compound, space group, system, method, remark, net spin on all the La atoms [electrons], net spin on all the O atoms [electrons], net spin on all the Sb atoms [electrons]
hexagonal lanthanum(III) oxide, #164, "Sb substituting for La, S = 1/2 center, net charge +1, symmetry ~C3v", HSE06, this charge is never the stable one, 0.02, 0.60, 0.37